Within PBE, AlInGaSb3 (Pmn21) (2 + 2 superlattice) is found to have a ΔEf of -0.13 eV per atom.
Within PBE, hexagonal N2NbTa (P-6m2, no. 187) is found to have a ΔEf of -1.16 eV per atom.
Within revPBE, TiRu2Al (P4/mmm) (remark: doubtful: it includes the strain energy of another functional's geometry) is found to have a ΔEf of -0.71 eV per atom.
Within PET-OMat-S (machine-learned potential), NbSiC2 (P63mc) is found to have a ΔEf of 0.14 eV per atom.
A two-dimensional (2D) nanosheet of NiPtSe2 was studied in PET-OMat-S (machine-learned potential) (remark: doubtful: it includes the strain energy of another functional's geometry), where its ΔEf equals -0.20 eV per atom.
trigonal AlInNSb (P3m1, no. 156) was studied in PBEsol, where its ΔEf equals -0.01 eV per atom.
Within PBEsol, MgZnTe2 (P3m1) is found to have a ΔEf of -0.59 eV per atom.
Within r2SCAN+rVV10, trigonal HfN3NbTi (P3m1, no. 156) is found to have a ΔEf of -1.74 eV per atom.
tetragonal BaO6SrZr2 (P4/mmm, no. 123) was studied in PBEsol, where its ΔEf equals -3.39 eV per atom.
Within PBEsol, HfZrCN (P3m1) (1 + 1 superlattice) (remark: doubtful: it includes the strain energy of another functional's geometry) is found to have a ΔEf of -1.33 eV per atom.
SnSi2GeO8 (P-4m2) (1 + 1 superlattice) was studied in LDA, where its ΔEf equals -2.12 eV per atom.
Within PBE, trigonal CHfMoN (P3m1, no. 156) ((3+3) SL) is found to have a ΔEf of -0.43 eV per atom.
cubic Cl3CsTl (Fm-3m, no. 225) was studied in PET-OMAD-S (machine-learned potential), where its ΔEf equals -1.35 eV per atom.
Within PET-OMAD-S+D3(BJ) (machine-learned potential), a sheet of SnSSe is found to have a ΔEf of -0.34 eV per atom.
Within PBEsol, monoclinic Mg3SSe5Zn3 (Cm, no. 8) ((2+2) SL) is found to have a ΔEf of -0.95 eV per atom.
Within MACE-MPA-0 (machine-learned potential), TaCo3 (I4/mmm) is found to have a ΔEf of -0.13 eV per atom.
trigonal GaIn3S2Te2 (P3m1, no. 156) was studied in optB86b-vdW (remark: doubtful: it includes the strain energy of another functional's geometry), where its ΔEf equals -0.42 eV per atom.
Within LDA, monoclinic Co2PSSb2 (Pm, no. 6) is found to have a ΔEf of -0.40 eV per atom.
Within PBE, monoclinic Pb5Se6Sn (C2/m, no. 12) (remark: doubtful: it includes the strain energy of another functional's geometry) is found to have a ΔEf of -0.54 eV per atom.
orthorhombic N4Nb2TaV (Pmm2, no. 25) ((2+2) SL) was studied in SCAN (remark: doubtful: it includes the strain energy of another functional's geometry), where its ΔEf equals -1.22 eV per atom.
Within PBE, monoclinic Ag2Au2Pt (P2/m, no. 10) ((1+1) SL) (remark: doubtful: it includes the strain energy of another functional's geometry) is found to have a ΔEf of -0.02 eV per atom.
cubic GeTi (F-43m, no. 216) was studied in LDA (remark: doubtful: it includes the strain energy of another functional's geometry), where its ΔEf equals 0.50 eV per atom.
tetragonal EuSi4Sr (I-4m2, no. 119) was studied in SevenNet-l3i5 (machine-learned potential), where its ΔEf equals -0.44 eV per atom.
Within PET-OMat-S (machine-learned potential), hexagonal C2CrFe (P-6m2, no. 187) is found to have a ΔEf of 0.26 eV per atom.